- LaSi3N5 (space group P212121): r²SCAN atomic volume 11.9 Å³ per atom